Calculated properties

RPBE//rev-vdW-DF2 gives N2H4 adsorbed on Ir(111) precovered with 2.9 CH2CHCH2 per nm² (1.03 nm² cell) (remark: the same calculation in rev-vdW-DF2 missed its lab check on clean surfaces) a chemisorption or physisorption energy (negative if bound) of 0.08 eV and a change in adsorption energy relative to the clean surface (positive = weaker binding) of 0.82 eV.
HSE06 predicts that a defect pair of a titanium atom occupying a hafnium lattice site and a silicon-site vacancy (Ti_Hf–V_Si) in zircon-type HfSiO₄ (ground-state configuration in each charge state) (remark: the supercell may bias an open shell's anisotropy; not checked against measurements) has an ε(-1/-3) − E_VBM at ΔV/V = -1.5% (hydrostatic) of 2.955 eV, an ε(-1/-3) − E_VBM at ΔV/V = +1.5% (hydrostatic) of 2.861 eV, a (-1/-3) charge transition level above the VBM at -2% biaxial strain in the (001) plane of 2.986 eV, a (-1/-3) charge transition level above the VBM at +2% biaxial strain in the (001) plane of 2.850 eV, a Fermi level above EV at which the stable charge state changes between -1 and -3, for the lowest-energy defect orientation at -1% strain under uniaxial stress along [100] of 2.935 eV and a Fermi level above EV at which the stable charge state changes between -1 and -3, for the lowest-energy defect orientation at +1% strain under uniaxial stress along [100] of 2.907 eV.
r2SCAN+rVV10 predicts that the etch step (*Ge)(*GeH)GeBr2 → the surface without it + GeBr2(g) (GeBr2 leaving; once the site has reacted with 1 HBr) on hydrogen-terminated germanium (110) with one Ge-H bond per top-layer atom (cell area 1.36 nm²) has a ZPVE correction to the barrier height of -0.06 eV and a ZPVE correction to the reaction energy with the products desorbed and separated of -0.04 eV.
r²SCAN predicts that ZnO:As (P63mc, [As] = 2.6×10²¹ cm⁻³, 6.25% of Zn sites) (periodic array of neutral dopants, undoped r2SCAN lattice, site symmetry m, no SOC) (remark: not checked against measurements) has a change in VBM energy due to doping, with the host atom cores as reference of -0.021 eV, a retained spectral weight at the valence band maximum (VBM) of 66 %, an arsenic character of the valence band edge of 0.1 %, a CBM shift upon doping, with host-core alignment of 0.484 eV, a spectral weight PKm(k) of the conduction band edge state of 76 % and an As character of the CBM of 7.9 %.
DD-PBE0 on HSE06 geometries gives a defect pair of a lithium atom occupying an aluminum lattice site and a titanium atom occupying an aluminum lattice site (Li_Al–Ti_Al) in w-AlN (charge +1, spin 1, about C1 symmetry, nucleus: Ti with 4 N at 1.84 to 1.94 Å, part of the defect, 5.0 Å from the atom with the most spin) (remark: not checked against measurements; the ground state is unsure; the sign means little, as η is near 1) a ⁴⁷Ti QCC of 20.2 MHz.
DD-r2SCAN gives a silver atom occupying a zirconium lattice site (Ag_Zr) in baddeleyite (ZrO₂) (total magnetic moment 1 μB for q = +2 and 0 μB for q = +1, metastable configuration at q = +1) (remark: the same atoms are lower as another defect; the host also self-traps holes; from an extrapolated curve; such barriers missed their lab check, and real ones can be far lower) a classical activation energy for hole capture at charge +1, from the CC diagram of 0.03 eV and a hole capture barrier from Marcus theory (initial charge state +1) of 0.04 eV.
r2SCAN+rVV10 gives NH₂ on OH/H-terminated GaN(10-10), one OH per top Ga and one H per top N (adsorbed as the whole molecule, 1.01 per square nanometre) (remark: not checked against measurements) an E_slab+ads − E_slab − E_ads,free of -0.48 eV.
HSE06 gives a defect pair of an aluminum atom occupying a magnesium lattice site and a boron atom occupying a magnesium lattice site (Al_Mg–B_Mg) in periclase (MgO) (+1 charge state, S = 1/2, symmetry close to Cs) a combined contribution of all aluminum atoms to the net spin magnetisation of 0.00 electrons, a combined contribution of all boron atoms to the net spin magnetisation of 0.66 electrons, a combined contribution of all magnesium atoms to the net spin magnetisation of 0.05 electrons and a combined contribution of all oxygen atoms to the net spin magnetisation of 0.29 electrons.
r2SCAN+rVV10 + spin-orbit coupling gives Se-site Si in free-standing 1T-ZrSe₂ single layer (remark: depends on the cell's size; a carrier spreads over the cell; one charge is never the lowest in HSE06 (negative U); such values missed their lab check) an E(0/−) - E_VBM of 0.63 eV, an E_CBM - E(0/−) of 0.06 eV and a defect level ε(0/-1) with respect to the vacuum level of -5.20 eV.
r²SCAN predicts that a V_Si-2H complex near the Si₄O₅N₂/Si(001) interface (at a depth of 1.0 Å in the Si from interface 1) (remark: one site in one model; this method missed its lab check) has a length of the Si-H bond, charge 0 of 1.484 angstrom, an ωe of the Si-H stretch, charge state 0 of 2211 cm^-1, an anharmonic Si-H stretch wavenumber, charge state 0 of 2145 cm^-1, a harmonic Si–deuterium stretch wavenumber, q = 0 of 1591 cm^-1 and an anharmonic Si-D stretch wavenumber at charge state 0 of 1557 cm^-1.
rev-vdW-DF2 on r2SCAN+rVV10 geometries predicts that the reaction Al-O + NH3 → Al-NH2 + H-O of one molecule with one Al-O bond in Al₃O₃N with an amorphous structure (a single 1.98 Å bond taken as typical, Al under attack has 3 Al–O and 2 Al–N bonds, leaving O bridges 3 Al with angles of 88° and 123° to the attacked bond) (remark: not checked against measurements; a learned potential made the glass; other bonds change too; the search is unsure in glasses with a metal) has an energy of the pre-reaction complex relative to the gas-phase molecule and the bare glass of 3.11 eV.
PBEsol predicts that the band of the antisymmetric C-H stretch of CH3 bonded to C (4 modes per cell) at the reacting site before the step O-SiH2(NEt2)* + H2O → O-SiH2(OH)* + HNEt2 (earlier: SiH2(NEt2)2 binds at O-H and loses NEt2 as HNEt2) on a-InGaZnO₄ (6.9 OH/nm²) (1.2 nm² surface cell) (remark: one small patch, and a learned potential made the glass) has a ⟨d⟩ of the stretching bonds of 1.103 angstrom.
r²SCAN predicts that an O atom (bonded to 2 In and 1 Zn; to 3 In and 1 Zn without the defect; 3.49 Å from the defect) at an O vacancy (charge 0; the missing O was bonded to 3 In and 1 Zn; nearest metals In at 2.1 Å, Zn at 2.1 Å, In at 2.1 Å, In at 2.4 Å and In at 3.8 Å) in amorphous indium-zinc oxide (5:1 In:Zn) (remark: not checked against measurements; a learned potential made the glass; it may ionize in a larger cell; with the core hole its sign may differ) has an initial-state ΔBE(O 1s) vs. the O mean in the defect-free film of -0.02 eV and an initial-state chemical shift of the O 1s XPS binding energy from the same atom's defect-free value of -0.12 eV.
ωB97M-V/SMD//B3LYP-D4 gives the breaking of the Si-C bond of SiF₃-CH=CH₂ by the OH⁻ anion in aqueous solution (cluster model of an as-deposited or plasma-exposed low-k film) (with 3 extra explicit water molecules and 1 M etchant, via an associative route) (remark: this method missed its lab check) a gas-phase ΔEel part of the activation Gibbs energy at 25 °C of 150.1 kJ mol⁻¹, a continuum solvation component of the Gibbs free energy barrier at 25 °C of -14.4 kJ mol⁻¹, a ΔZPE term of the free-energy barrier ΔG‡ at 25 °C of -11.1 kJ mol⁻¹, a thermal correction to ΔH‡ at 25 °C (ZPE not included) of -4.2 kJ mol⁻¹ and a contribution of the entropy of activation to ΔG‡ at 25 °C (−TΔS‡) of 9.6 kJ mol⁻¹.
RPBE predicts that H diffusion in bulk fcc Cu (remark: the same calculation in r2SCAN missed its lab check) has a total activation energy for diffusion of 0.31 eV.
r²SCAN gives Ir_i in Si-rich a-SiN:H with 13 at.% H (q = 0, ensemble mean over amorphous models, lowest-energy site in each) (remark: this method missed its lab check; the glass is a bond-switching model; an electronic state is unsure) a nearest-neighbour distance from Ir of 1.96 angstrom.